{"compound": "rhombohedral NNaOSi", "space_group": "R3m", "method": "r2SCAN meta-GGA", "remark": "doubtful: the gap is so narrow that the bands may be inverted", "directional harmonic mean hole mass ⟨1/mh*⟩⁻¹ [m0]": 1.057}
{"compound": "calcite-type BO3Sc", "space_group": "R-3c", "system": "under 1.5 GPa", "method": "DFT-LDA", "remark": "doubtful", "directional harmonic mean hole mass ⟨1/mh*⟩⁻¹ [m0]": 1.639}
{"compound": "orthorhombic GaN3Sc2", "space_group": "Immm", "method": "vdW-DF-cx", "directional harmonic mean hole mass ⟨1/mh*⟩⁻¹ [m0]": 0.442}
{"compound": "tetragonal PbS2Zn", "space_group": "P-4m2", "method": "DFT (PBE)", "remark": "doubtful", "directional harmonic mean hole mass ⟨1/mh*⟩⁻¹ [m0]": 0.629}
{"compound": "Li2PdO2", "space_group": "Immm", "system": "-1.5% uniaxial strain along [010]", "method": "DFT (PBEsol)", "remark": "doubtful", "directional harmonic mean hole mass ⟨1/mh*⟩⁻¹ [m0]": 2.280}
{"compound": "trigonal BGaNP", "space_group": "P3m1", "method": "DFT (PBE)", "directional harmonic mean hole mass ⟨1/mh*⟩⁻¹ [m0]": 0.396}
{"compound": "AsGa", "method": "DFT (PBEsol)", "directional harmonic mean hole mass ⟨1/mh*⟩⁻¹ [m0]": 0.065, "G_VRH [GPa]": 43.02, "VRH-averaged elastic modulus E [GPa]": 106.9, "c11 [GPa]": 108.9, "c12 [GPa]": 49.08, "c44 [GPa]": 54.90, "expt.": "hole mass = 0.51 m_e (density-of-states), shear modulus = 46.6 GPa, Young's modulus = 120 GPa (zincblende), C11 = 118.1 GPa (zincblende, single crystal, pure), C12 = 53.8 GPa (zincblende, 300 K, recommended value), C44 = 59.4 GPa (zinc blende, 300 K)"}
{"compound": "rhombohedral C2HfSi", "space_group": "R3m", "method": "r2SCAN meta-GGA", "remark": "doubtful", "directional harmonic mean hole mass ⟨1/mh*⟩⁻¹ [m0]": 1.100}
{"compound": "tetragonal AlGa2N3", "space_group": "I-4m2", "method": "TASK", "directional harmonic mean hole mass ⟨1/mh*⟩⁻¹ [m0]": 0.495}
{"compound": "matlockite-type BaFI", "method": "DFT (PBEsol)", "remark": "doubtful", "directional harmonic mean hole mass ⟨1/mh*⟩⁻¹ [m0]": 0.868}
{"compound": "tetragonal BeCd2SeTe2", "space_group": "I-4m2", "method": "DFT (PBE)", "directional harmonic mean hole mass ⟨1/mh*⟩⁻¹ [m0]": 0.219}
{"compound": "trigonal GaN3ScY", "space_group": "P3m1", "system": "(0001) biaxial strain, ε = -1.5%", "method": "rVV10", "directional harmonic mean hole mass ⟨1/mh*⟩⁻¹ [m0]": 0.616}
{"compound": "cubic CaF6Si", "space_group": "Fm-3m", "method": "r2SCAN meta-GGA", "remark": "doubtful", "directional harmonic mean hole mass ⟨1/mh*⟩⁻¹ [m0]": 4.845}
{"compound": "c-BN", "system": "under 4 GPa", "method": "r2SCAN meta-GGA", "directional harmonic mean hole mass ⟨1/mh*⟩⁻¹ [m0]": 0.502}
{"compound": "rutile O2Sn", "space_group": "P42/mnm", "system": "(001) biaxial strain, ε = +1.5%", "method": "LDA (VWN)", "directional harmonic mean hole mass ⟨1/mh*⟩⁻¹ [m0]": 1.415}
{"compound": "2H-CuO2Sc", "space_group": "P63/mmc", "method": "AM05", "remark": "doubtful", "directional harmonic mean hole mass ⟨1/mh*⟩⁻¹ [m0]": 2.157}